Simulation summary

Crystal; Theory; Remark; Result
B diffusion along the Σ9 (114)[1-10] symmetric tilt grain boundary in fcc Rh; r2SCAN; this method missed its lab check; "total activation energy for diffusion along [1-10] 0.89 eV; total activation energy for diffusion along [22-1] 2.14 eV; activation energy in the easiest direction minus the bulk value -1.28 eV; lowest grain-boundary diffusion activation energy relative to bulk, including the segregation energy -1.89 eV"
Zn transport along the (11-21)/[1-100] symmetric tilt grain boundary in hexagonal close-packed Ru; PBEsol; the same calculation in r2SCAN missed its lab check; "total activation energy for diffusion along [1-100] 3.43 eV; total activation energy for diffusion along [11-2-6] 3.43 eV; activation energy in the easiest direction minus the bulk value -1.55 eV; lowest grain-boundary diffusion activation energy relative to bulk, including the segregation energy -2.18 eV"